cubic CeRbCs$_{2}$Cl$_{6}$ [Fm-3m, No. 225] was studied in r2SCAN+U, where its average Bader volume per Cs atom equals 46.8 Å3, its average Bader volume per Rb atom equals 26.2 Å3, its average Bader volume per Ce atom equals 19.6 Å3 and its average Bader volume per Cl atom equals 40.7 Å3. Within r2SCAN+rVV10, trigonal TcKCsI$_{6}$ [P312, No. 149] is found to have a magnetization M of 0.0 μB/atom. monoclinic PbHS [P2$_{1}$/c, No. 14] was studied in r2SCAN+rVV10, where its formation enthalpy equals -0.4 eV/atom. tetragonal Co$_{3}$Hf$_{2}$Sc [P4/mmm, No. 123] was studied in r2SCAN meta-GGA, where its reflectivity at 450 nm equals 50 %, its reflectivity at 550 nm equals 44 %, its reflectivity at 633 nm equals 41 % and its reflectivity at 650 nm equals 41 %. trigonal Ca$_{5}$O$_{6}$H$_{2}$ [P-3m1, No. 164] was studied in r2SCAN+rVV10, where its m$_{e}$* in the ab plane equals 0.65 m₀ and its electron m* (∥ c) equals 2.8 m₀. orthorhombic C$_{4}$H$_{14}$F$_{5}$InN$_{2}$ [Ibam, No. 72] was studied in r2SCAN+rVV10, where its formation enthalpy equals -0.9 eV/atom. Within r2SCAN meta-GGA, orthorhombic Ag$_{2}$Ca$_{3}$Ge$_{2}$ [Pbcm, No. 57] is found to have an avg. Bader charge (Ca) of 1.36 e, an avg. Bader charge (Ag) of -0.62 e and an avg. Bader charge (Ge) of -1.42 e. Mn2Pd9Cu [P4/mmm] was studied in r2SCAN meta-GGA, where its modulus of rigidity (G) equals 55.1 GPa, its tensile modulus equals 149 GPa, its Poisson's ratio ν equals 0.35, its calculated density equals 10.7 g/cm³, its inverse volume compressibility equals 167 GPa and its elastic anisotropy (universal index) equals 1.1. Within r2SCAN meta-GGA, tetragonal AlIn$_{2}$Mg [P4mm, No. 99] is found to have an ε$_{2}$^inter(0.5 eV) of 154, an ε$_{2}$^inter(0.75 eV) of 118, an ε$_{2}$^inter(1 eV) of 78, an ε$_{2}$^inter(1.25 eV) of 59, an ε$_{2}$^inter(1.5 eV) of 33 and an ε$_{2}$^inter(2 eV) of 14. cubic PuSb$_{4}$O$_{12}$ [Im-3, No. 204] was studied in r2SCAN+U, where its size of the spin moment per plutonium atom with spin-orbit interaction included equals 3.68 Bohr magnetons and its total spin moment M$_{spin}$ with spin–orbit coupling (SOC) equals 3.87 μB per formula unit. ZnPtCl6 [C2] was studied in r2SCAN+rVV10, where its formation energy relative to the convex hull equals 0.0 meV atom⁻¹, its atomisation energy per atom equals 2.95 eV/atom, its calculated density equals 4.29 g/cm³ and its E$_{form}$ (SOC) equals -0.998 eV/atom. Within r2SCAN+rVV10, monoclinic C$_{5}$H$_{7}$Br$_{2}$ClN$_{2}$O [P2$_{1}$/c, No. 14] is found to have an effective mass of electrons at an angle of 17° to the crystallographic c axis of 2.8 m₀, an effective mass of electrons at an angle of 17° to the normal of the (100) plane of 6.6 m₀ and an electron effective mass along [010] of 18 m₀. Within r2SCAN+rVV10, Rb2UO2I4 [C2/m] is found to have an electron effective mass along [010] of 40 m₀. BaMg2PtGe [I4mm] was studied in r2SCAN meta-GGA, where its average Bader volume per Ba atom equals 26.7 Å3, its average Bader volume per Mg atom equals 7.4 Å3, its average Bader volume per Pt atom equals 40.0 Å3 and its average Bader volume per Ge atom equals 37.1 Å3. Within r2SCAN+rVV10, monoclinic Pb$_{3}$Cs$_{2}$Br$_{8}$ [C2/m, No. 12] is found to have a hole effective mass at 30 degrees from the direction perpendicular to the ab plane of 5.3 m₀, a hole effective mass along the b axis of 6.9 m₀ and an effective mass of holes in a direction inclined at 10° to [10−1] of 14 m₀. Within r2SCAN meta-GGA, monoclinic Ni$_{2}$Sc$_{3}$Si$_{4}$ [C2/m, No. 12] is found to have an avg. Bader charge (Sc) of 1.54 e, an avg. Bader charge (Ni) of -0.75 e and an avg. Bader charge (Si) of -0.78 e.